First-principles data

r2SCAN+D3(BJ) run on B2Cl3I3 (P-6), at a pressure of 0.5 GPa finished: lowest optical phonon at the zone centre (negative if imaginary) = 35.54 cm⁻¹
r2SCAN meta-GGA run on Lu2BiSbO8 (C2) finished: lowest optical phonon at the zone centre (negative if imaginary) = 90.79 cm⁻¹, mean electronic relative permittivity = 4.932, long-wavelength refractive index (mean over directions) = 2.221
PET-OMat-S (machine-learned potential) run on L12 FePd3 (Pm-3m) finished: lowest optical phonon at the zone centre (negative if imaginary) = 128.9 cm⁻¹
GGA-PBEsol run on Pd5Sn (C2/m), +1.5% isotropic strain within the (010) plane finished: lowest optical phonon at the zone centre (negative if imaginary) = 105.5 cm⁻¹
GGA-PBEsol run on orthorhombic LaYO3 (Pnma), -1.2% isotropic strain within the (001) plane finished: lowest optical phonon at the zone centre (negative if imaginary) = 51.53 cm⁻¹, mean electronic relative permittivity = 4.671, long-wavelength refractive index (mean over directions) = 2.161
GGA-PBEsol run on ScTi2InC (P4/mmm) finished: lowest optical phonon at the zone centre (negative if imaginary) = 142.4 cm⁻¹
SevenNet-l3i5 (machine-learned potential) run on Ti3Rh5 (P4/mmm) (remark: doubtful: it relaxed to a cell whose proportions differ from the given one's by over 8%) finished: lowest optical phonon at the zone centre (negative if imaginary) = 57.02 cm⁻¹
GGA-PBEsol run on Sc2NbGaC (P4/mmm) finished: lowest optical phonon at the zone centre (negative if imaginary) = 116.8 cm⁻¹
PET-OMat-S (machine-learned potential) run on Au3Sn6BiSb2 (C2/m), +1.5% strain applied along the [001] axis finished: lowest optical phonon at the zone centre (negative if imaginary) = 44.11 cm⁻¹
GGA-PBEsol run on AgAlSO5 (C2/c) finished: lowest optical phonon at the zone centre (negative if imaginary) = 52.14 cm⁻¹, mean electronic relative permittivity = 3.443, long-wavelength refractive index (mean over directions) = 1.855
DFT-LDA run on SnZn3Se2Te2 (Amm2) finished: lowest optical phonon at the zone centre (negative if imaginary) = 30.52 cm⁻¹
GGA-PBEsol run on CuAl4 (R-3m) finished: lowest optical phonon at the zone centre (negative if imaginary) = 89.96 cm⁻¹
r2SCAN+D3(BJ) run on PtNbSe4 (P2/m), on the lattice of ZrNbSe4 finished: lowest optical phonon at the zone centre (negative if imaginary) = -119.7 cm⁻¹
HSE06 hybrid DFT run on TaCo2B2 (I4/mmm), -2.25% isotropic strain within the (110) plane finished: lowest optical phonon at the zone centre (negative if imaginary) = 160.4 cm⁻¹
GGA-PBEsol run on Pb3SnS2Se2 (Cmmm), at a pressure of 4 GPa finished: lowest optical phonon at the zone centre (negative if imaginary) = 24.92 cm⁻¹
GGA-PBEsol run on CsPbSe3 (P-1) finished: lowest optical phonon at the zone centre (negative if imaginary) = 27.40 cm⁻¹
GGA-PBEsol run on Y2Se3 (R-3c), cell parameters taken from La2Se3 finished: lowest optical phonon at the zone centre (negative if imaginary) = 71.19 cm⁻¹, mean electronic relative permittivity = 6.943, long-wavelength refractive index (mean over directions) = 2.635, birefringence (extraordinary less ordinary index) = -0.007
MACE-MPA-0 (machine-learned potential) run on Zr2Ru3PtSi3 (Amm2) finished: lowest optical phonon at the zone centre (negative if imaginary) = 71.77 cm⁻¹
SevenNet-0 (machine-learned potential) run on Ga4AlP2Bi3 (R3m) finished: lowest optical phonon at the zone centre (negative if imaginary) = 24.21 cm⁻¹
r2SCAN meta-GGA run on CaTlO6Br (P312), cell parameters taken from CaTlO6I finished: lowest optical phonon at the zone centre (negative if imaginary) = 53.29 cm⁻¹
PET-OMAD-S (machine-learned potential) run on IrRhPt10 (I4/mmm), +1.5% isotropic strain within the (001) plane finished: lowest optical phonon at the zone centre (negative if imaginary) = 55.95 cm⁻¹
GGA-PBEsol run on InGa4P3Sb2 (R3m), +1.5% isotropic strain within the (0001) plane finished: lowest optical phonon at the zone centre (negative if imaginary) = 36.61 cm⁻¹
r2SCAN meta-GGA run on Al2InP3 (P6322), (10-10) in-plane biaxial strain of -3.6%, no out-of-plane cell relaxation (remark: doubtful) finished: lowest optical phonon at the zone centre (negative if imaginary) = 46.62 cm⁻¹
GGA-PBEsol run on Ga3Al2P4Sb (R3m) finished: lowest optical phonon at the zone centre (negative if imaginary) = 40.01 cm⁻¹
PET-OMat-S+D3(BJ) (machine-learned potential) run on LiSr2AgO4 (P4/mmm) finished: lowest optical phonon at the zone centre (negative if imaginary) = 101.7 cm⁻¹, mean lattice thermal conductivity at 300 K = 5.392 W/(m K), lattice thermal conductivity across the c axis at 300 K = 5.004 W/(m K), lattice thermal conductivity along the c axis at 300 K = 6.168 W/(m K), mean lattice thermal conductivity at 300 K with a single isotope of each element = 5.440 W/(m K)
PET-OMAD-S (machine-learned potential) run on SnV2O6 (C2/c) finished: lowest optical phonon at the zone centre (negative if imaginary) = 75.47 cm⁻¹
HSE06 hybrid DFT run on Rh5Zn (P4/mmm) finished: lowest optical phonon at the zone centre (negative if imaginary) = 89.10 cm⁻¹
PET-OMAD-S (machine-learned potential) run on phi-AgIn2, -4.5% isotropic strain within the (110) plane finished: lowest optical phonon at the zone centre (negative if imaginary) = 35.35 cm⁻¹
PET-OMat-S (machine-learned potential) run on LiScAuTl (F-43m) finished: lowest optical phonon at the zone centre (negative if imaginary) = 109.5 cm⁻¹, mean lattice thermal conductivity at 300 K = 2.536 W/(m K), mean lattice thermal conductivity at 300 K with a single isotope of each element = 2.545 W/(m K)
EDIP (force field) run on open-framework Si (Si24), -0.5% isotropic strain within the (010) plane finished: lowest optical phonon at the zone centre (negative if imaginary) = 14.99 cm⁻¹
GGA-PBEsol run on CsCl-type CoSi (Pm-3m), (001) in-plane biaxial strain of -2.25%, no out-of-plane cell relaxation finished: lowest optical phonon at the zone centre (negative if imaginary) = 310.8 cm⁻¹
r2SCAN meta-GGA run on Sc4Cu4O4SSe3 (P4mm) finished: lowest optical phonon at the zone centre (negative if imaginary) = 39.32 cm⁻¹